Simulation summary

compound; space group; case; theory; remark; result
Ge4Ir3La2Zn; C222; -; DFT (PBEsol); -; average DOS within approximately ±0.4 eV of the Fermi level 0.598 states/eV per atom
IrCo14Ni; P4/mmm; neutral Ir-on-Co antisite (site 2 of 5), 32-atom cell; DFT (r2SCAN); -; "average DOS within approximately ±0.4 eV of the Fermi level 0.814 states/eV per atom; spin polarisation in the vicinity of the Fermi level -65.71 %; net spin magnetisation per cell 54.97 Bohr magnetons; maximum local spin moment 2.003 Bohr magnetons"
Sc4Si3; I-43d; Ge_Si, 1/12 substitution; TM; -; average DOS within approximately ±0.4 eV of the Fermi level 0.500 states/eV per atom
Cu2O8Pd3; Imm2; -; DFT (r2SCAN); -; "average DOS within approximately ±0.4 eV of the Fermi level 0.414 states/eV per atom; highest phonon frequency at q = 0 for the cell used in the calculation 652.6 cm⁻¹; Poisson's ratio (Hill) 0.318; polycrystalline longitudinal sound velocity 5.327 km/s; polycrystalline transverse sound velocity 2.752 km/s; Debye temperature Θ_D from the average sound velocity 408.0 K"
Al3Ti2Zn3; Pmmm; V_Al^0 (site 2 of 3), 32 atoms/cell; OFR2; doubtful: the average over energy may be far from the value at the Fermi level itself, and can even change the other way; average DOS within approximately ±0.4 eV of the Fermi level 0.443 states/eV per atom
V2MoGe6; C222; neutral V vacancy, 36-atom cell; r2SCAN+rVV10; -; average DOS within approximately ±0.4 eV of the Fermi level 0.434 states/eV per atom
NbRu2Al; Fm-3m; -; r2SCAN+SOC; -; average DOS within approximately ±0.4 eV of the Fermi level 0.072 states/eV per atom
TiVSi; P4/nmm; -; optB86b-vdW; -; average DOS within approximately ±0.4 eV of the Fermi level 0.617 states/eV per atom
Au4La3Sr; P4/mmm; Sr_La^0 (site 2 of 3), 32 atoms/cell; DFT (r2SCAN); -; average DOS within approximately ±0.4 eV of the Fermi level 0.731 states/eV per atom
C2Mo2NbTa; P3m1; -; hybrid DFT (HSE06); -; average DOS within approximately ±0.4 eV of the Fermi level 0.310 states/eV per atom
IrRh6Sc; Fm-3m; -; hybrid DFT (HSE06); -; average DOS within approximately ±0.4 eV of the Fermi level 0.609 states/eV per atom
Al2PtRu; P4/mmm; -; hybrid DFT (HSE06); -; average DOS within approximately ±0.4 eV of the Fermi level 0.117 states/eV per atom
tetragonal FeSi2; -; -; DFT (r2SCAN); -; average DOS within approximately ±0.4 eV of the Fermi level 0.382 states/eV per atom
Au4Ga3InLa2; P-4m2; La_i^0, 30 atoms/cell; r2SCAN+SOC; -; average DOS within approximately ±0.4 eV of the Fermi level 0.438 states/eV per atom
BCo2SiZr; I4mm; Al_B, 1/5 substitution; r2SCAN+SOC; -; average DOS within approximately ±0.4 eV of the Fermi level 0.475 states/eV per atom
Co2FeSi; Fm-3m; Ge_Co, 1/16 substitution; DFT (r2SCAN); -; "average DOS within approximately ±0.4 eV of the Fermi level 0.498 states/eV per atom; spin polarisation in the vicinity of the Fermi level -44.92 %; net spin magnetisation per cell 46.92 Bohr magnetons; maximum local spin moment 3.150 Bohr magnetons"